Calculated properties

Task: estimate the PET-OMAD-S (machine-learned potential) result for Sc4Nb4Sn3Ge (I4mm).
Answer: highest zone-centre vibration of the computed cell 248.0 cm⁻¹

Task: estimate the DFT-PBEsol result for MgZnO2 (P4/mmm) (-3% uniaxial strain along [110]).
Answer: calculated band gap 1.54 eV
When Mg0.5Zn0.5O (alloy) is measured, the band gap is 4.5 eV (film, metastable solid solution).

Q: What does DFT-r2SCAN give for SrCoSi6 (P4/mmm)?
A: The density is 4.015 g/cm³, the mean distance to the nearest neighbour is 2.511 Å, the lattice constant a is 4.240 Å, the lattice constant c is 7.250 Å and the mean distance from the Si site to its first shell of neighbours is 2.629 Å.

Q: What does vdW-DF3-opt1 give for 1T-niobium disulfide?
A: The volume is 18.7 Å³/atom.

Q: What does DFT-HSE06 give for K2SnNbO6 (Fm-3m)?
A: The calculated band gap is 0.00 eV.

Q: What does r2SCAN+D3(BJ) give for MgIn2Se2S2 (P1)?
A: The mean electronic relative permittivity is 5.339 and the long-wavelength refractive index (mean over directions) is 2.311.

Task: estimate the DFT-r2SCAN result for TiNbV2N4 (P3m1).
Answer: volume 11.0 Å³/atom

Q: What does MS-B86bl give for HgCd2ZnTe4 (I-4)?
A: The calculated smallest direct gap is 0.503 eV.

Task: estimate the DFT-HSE06 result for ScAgGa (Cmcm).
Answer: volume 18.7 Å³/atom

Q: What does DFT-PBEsol give for Ti3ZnAl3Si2 (P-62m) (remark: without LO-TO splitting)?
A: The top optical phonon is 419 cm-1.

Q: What does DFT-HSE06 give for HfZr3Ag8 (Immm)?
A: The energy of formation is -0.01 eV/atom.

Q: What does DFT-r2SCAN give for NbGe (P63/mmc)?
A: The resistivity times mean free path, ρλ (in the basal plane) is 9.252 10⁻¹⁶ Ω m² and the resistivity times mean free path, ρλ (along c) is 5.898 10⁻¹⁶ Ω m².

Q: What does PET-OMAD-S (machine-learned potential) give for MgSc2Ir (Fm-3m)?
A: The volume is 17.9 Å³/atom.

Task: estimate the DFT-HSE06 result for SrZnCdF6 (P312) (biaxially strained by +1% in the (0001) plane).
Answer: calculated band gap 6.46 eV

Task: estimate the DFT-HSE06 result for Heusler MnFe2Si (biaxially strained by +1.6% in the (110) plane).
Answer: calculated band gap 0.00 eV

Q: What does PET-MAD-S 1.6 (machine-learned potential) give for HfZrNb2Ge2 (I4mm)?
A: The bulk modulus is 133 GPa.

Task: estimate the DFT-r2SCAN result for Ag2HgGeS3Se (Cm).
Answer: energy of formation -0.29 eV/atom

Task: estimate the DFT-PBEsol result for sodium nitrite (Imm2) (pressurized to 10 GPa).
Answer: longest distance from O to its first shell of neighbours 1.261 Å and change in volume -20.24 %

Task: estimate the DFT (LDA) result for Nb3Al3Si2C4 (P-3m1) (remark: doubtful: it includes the strain energy of another functional's geometry).
Answer: energy of formation -0.19 eV/atom

Task: estimate the PBE0 result for Mg2HgZnTe4 (Pmm2) (-0.8% biaxial strain in the (100) plane).
Answer: calculated smallest direct gap 2.460 eV

Task: estimate the DFT-r2SCAN result for barium arsenide (P-3m1).
Answer: volume 38.2 Å³/atom

Task: estimate the optB88-vdW result for rhombohedral BaTiO3 (R3m) (+1.5% uniaxial strain along [11-20]).
Answer: calculated band gap 2.28 eV
In the lab, unstrained BaTiO3 (P4mm) shows a band gap of 3.25 eV.

Q: What does DFT-r2SCAN give for WRh2Cu (I4/mmm)?
A: The phonon-limited resistivity at 300 K is 9.5 μΩ cm.

Q: What does DFT-r2SCAN give for BaMgB2O5 (C2) ((100)-plane biaxial strain: +1%, cell clamped out of plane) (remark: without LO-TO splitting)?
A: The top optical phonon is 1370 cm-1.